When K3AuH2 (P21/m) is calculated with r2SCAN+rVV10, the distance to the next valence band is 0.00 eV.

We ran r2SCAN on LaBN2 (R-3c) and found that its distance to the next valence band is 0.00 eV.

We ran r2SCAN+rVV10 on C27H28AsI2PPd (No. 1) and found that its distance to the next valence band is 0.15 eV.

We ran r2SCAN on B4BiO12Sc3 (No. 155) and found that its distance to the next valence band is 0.37 eV.

When LiNd3S7Si (No. 173) is calculated with r2SCAN, the distance to the next valence band is 0.01 eV.

We ran r2SCAN+rVV10 on BaSrHgSb2 (Cmc21) and found that its distance to the next valence band is 0.00 eV.

We ran r2SCAN on La2O5S2Zr2 (No. 139) and found that its distance to the next valence band is 0.00 eV.

We ran r2SCAN+rVV10 on C4H4O2N2 (No. 14) and found that its distance to the next valence band is 0.00 eV.

We ran r2SCAN on BrNNd2O (No. 156) and found that its distance to the next valence band is 0.03 eV.

When LaBiSe3 (P21/m) is calculated with r2SCAN+rVV10, the distance to the next valence band is 0.50 eV.

We ran r2SCAN+rVV10 on GeSe2Zn (No. 160) and found that its distance to the next valence band is 0.63 eV.

We ran r2SCAN on Ba3O9Sb2Zn (No. 164) and found that its distance to the next valence band is 0.00 eV.

We ran r2SCAN+rVV10 on BiBr6Fr2Li (No. 225) and found that its distance to the next valence band is 0.15 eV.

We ran r2SCAN on F5SrTl (No. 15) and found that its distance to the next valence band is 0.05 eV.

We ran r2SCAN+rVV10 on CaZnAsBr (R-3m) and found that its distance to the next valence band is 0.00 eV.

We ran r2SCAN+rVV10 on Cs2NaP2Sc (No. 72) and found that its distance to the next valence band is 0.47 eV.

We ran r2SCAN+rVV10 on La3ScTe6 (No. 58) and found that its distance to the next valence band is 0.12 eV.

When GeI4Sr4 (No. 12) is calculated with r2SCAN+rVV10, the distance to the next valence band is 0.60 eV.

We ran r2SCAN on Ag2CuPS4 (No. 82) and found that its distance to the next valence band is 0.01 eV.

We ran r2SCAN+rVV10 on C9H9NO2S (No. 2) and found that its distance to the next valence band is 0.03 eV.

We ran r2SCAN on Ag3Ca2F7 (No. 36) and found that its distance to the next valence band is 0.00 eV.

When Ca3MoN4 (No. 31) is calculated with r2SCAN, the distance to the next valence band is 0.00 eV.

When LuAgSe2 (P212121) is calculated with r2SCAN, the distance to the next valence band is 0.26 eV.

We ran r2SCAN on Bi6CaO20V4 (No. 2) and found that its distance to the next valence band is 0.15 eV.